First-principles data

Si3N4 (P63/m), β-Si3N4-type structure, in biaxial tension in (0001), equal strains in the plane, free along its normal by r2SCAN meta-GGA → strain energy at 0.8% biaxial strain 2.4 meV per atom, strain energy at 2% biaxial strain 15.0 meV per atom, strain energy at 4% biaxial strain 58.4 meV per atom, strain energy at 6% biaxial strain 127.5 meV per atom, strain energy at 8% biaxial strain 218.6 meV per atom, strain energy at 10% biaxial strain 327.9 meV per atom
pristine Cu(111), (cyclopentadienyl)tris(dimethylamido)hafnium adsorbed on a full inhibitor layer of hexafluoroacetylacetone (enol) (bound by Hhfac → C5HO2F6* + ½ H2; 2.7 per nm²), 1.48 nm² cell by r2SCAN+rVV10 → d_min(H_molecule–F_inhibitor) 2.41 Å, vertical position of the precursor's Hf atom relative to the topmost non-hydrogen atom of the unperturbed layer, positive above 2.8 Å, total Bader charge of the adsorbed molecule 0.12 e
tetragonal Hf0.5Zr0.5O2 (P42/nmc) with cation sites 6.25% occupied by Al and O sites 1.56% vacant for compensation and 3.12% vacant uncompensated, stress-free, one quasi-random Hf15Zr15Al2O61 cell by HSE06 on r2SCAN+rVV10 geometries (remark: not checked against measurements) → highest occupied energy level vs. that of the polar Pca2_1 polymorph, aligned on the anions 0.36 eV, conduction band minimum relative to that of the polar Pca21 phase (aligned at the anions) 0.19 eV
m-ZrO2 (P21/c) with 12.5 cat.% Ge filling consecutive cation layers one by one along the polar phase's a axis, stress-free, Zr28Ge4O64 cell by HSE06 on r2SCAN+rVV10 geometries (remark: not checked against measurements) → relative energy with respect to the ferroelectric Pca2_1 phase -42.6 meV per formula unit
Cu atom dissolved interstitially in amorphous GeS2, charge +1, Fermi level at mid-gap, mean over cells' lowest sites by PBEsol on r2SCAN geometries (remark: not checked against measurements; a learned potential made the glass; the guest binds to a flaw of the glass in some cells) → dissolution energy relative to bulk Cu 0.04 eV, dissolution energy with respect to a free Cu atom -4.04 eV
gas-phase reaction Hf(CH3O)(MeCp)2(CH3) + SiH3OH → Hf(OSiH3)(CH3O)(MeCp)(CH3) + MeCpH, second reactant: a molecular model of a lone silanol, in its smallest model; surface modeled: silica; MeCpH: 1-methylcyclopentadiene by transition-state theory with Eckart tunneling on r2SCAN-D4//ωB97X-D3(BJ) (remark: not checked against measurements) → log₁₀[k∞(100 °C)/(cm³ molec⁻¹ s⁻¹)] -20.0, log₁₀[k∞(200 °C)/(cm³ molec⁻¹ s⁻¹)] -19.1, log₁₀[k∞(300 °C)/(cm³ molec⁻¹ s⁻¹)] -18.5, log₁₀[k∞(400 °C)/(cm³ molec⁻¹ s⁻¹)] -18.0
*CH2CO → *CHCO + *H over Mo(110) by harmonic transition-state theory on optB88-vdW//rev-vdW-DF2 (remark: the same calculation in rev-vdW-DF2 missed its lab check on barriers) → lg(k_fwd/s⁻¹) at 200 °C 7.3, lg(k_fwd/s⁻¹) at 300 °C 8.3, lg(k_fwd/s⁻¹) at 400 °C 9.0, common logarithm of the rate constant of the back reaction in s⁻¹ per site, at 300 °C and unit coverages 3.0, log10 of the reactive sticking coefficient at 300 °C 0.0
isolated neutral Mn–I atom pair, lowest electronic state found, classical scattering by the repulsive part of the potential, by centre-of-mass energy by scalar-relativistic LDA (remark: not checked against measurements) → elastic momentum-transfer cross section Qm at 100 eV 4.52 Å², elastic momentum-transfer cross section Qm at 300 eV 2.82 Å², elastic momentum-transfer cross section Qm at 1000 eV 1.49 Å², elastic momentum-transfer cross section Qm at 3000 eV 0.785 Å²